First-principles data

| Compound | Symmetry | System | Method | Remark | Result |
|---|---|---|---|---|---|
| Al–Pd pair (neutral atoms, isolated) | - | collision: head-on, energy: CM frame, electronic state: lowest found | scalar-relativistic Hartree-Fock | not checked against measurements | r_min(E = 1000 eV) 0.521 angstrom; r_min(E = 3000 eV) 0.3516 angstrom |
| P42/nmc tetragonal ZrO2, Mg on 6.25% of cation sites, compensating O vacancies on 3.12% of O sites | - | zero stress, one Zr30Mg2O62 special quasirandom structure (SQS) | LDA | not checked against measurements | shortest lattice parameter of the pseudocubic cell 5.026 angstrom; length of the middle pseudocubic axis 5.029 angstrom; longest pseudocubic axis 5.083 angstrom |
| orthorhombic tantalum(V) nitride | - | magnesium interstitial defect | r2SCAN with HSE06 band edges + a hydrogenic model with r2SCAN's band mass | a lower state may be missing | (2+/+) CTL above the VBM 2.26 eV; (2+/+) CTL below the CBM 0.01 eV; (+/0) CTL above the VBM 2.27 eV; (+/0) CTL below the CBM 0.00 eV |
| gallium oxide | C2/m | β-Ga2O3 prototype, lattice parameters b < c < a, monoclinic angle β = 104°, equal biaxial tensile strains in (100), σ_⊥ = 0 | r2SCAN | - | through-thickness strain at 0.8% equibiaxial strain -0.9 %; through-thickness strain at 2% equibiaxial strain -2.4 %; through-thickness strain at 4% equibiaxial strain -4.7 %; through-thickness strain at 6% equibiaxial strain -6.9 % |
| bare W(110) | - | reaction OctPO3H2 → C8H18O3P* + H* (by O-H scission; OctPO3H2 = octylphosphonic acid), 1.48 nm² cell | r2SCAN+rVV10 | this method missed its lab check on barriers; crowded by its periodic images | activation barrier from the adsorbed state 0.20 eV; energy of the transition state with respect to the separated reactants -2.28 eV |
| Mg-substituted, oxygen-deficient TiO2 (α-PbO2 type, 1 Ti replaced and 1 O removed per 12 f.u.) | - | most stable of the configurations tested, unstressed | r2SCAN+rVV10 | this method missed its lab check; these methods wrongly put other TiO2 phases below rutile; the α-PbO2-type cell's phonons weren't tested | total-energy difference (this phase minus rutile) -10.1 meV per formula unit |
| Ta solute at the Σ19 (116)/[1-10] symmetrical tilt grain boundary of bcc Mo | - | solute concentration at the boundary of 1 atom/0.61 nm² | r2SCAN | only its sign was checked against measurements | Rice-Wang strengthening energy per solute atom (positive = strengthening, negative = embrittling), solute left at its as-cleaved site 0.42 eV; solute-induced change in work of separation, without solute migration to a more stable surface site 0.11 J m-2 |
| interstitial O near the interface of amorphous HfO2 on amorphous InGaZn4O7 | - | 7.1 Å into the amorphous InGaZn4O7 from interface 1, bonded to 1 In + 1 O + 1 Zn at charge 0, bonded to 1 Ga + 1 In + 1 Zn at charge -2 | r2SCAN | one site in one model; a metastable level in HSE06; the glass itself may hold the carrier; the defect moves or rebonds away from this site; not converged with the cell's size; the same calculation in HSE06 missed its lab check | trap energy E_T − E_V for the -1/-2 transition, with respect to the a-InGaZn4O7 valence band 0.50 eV |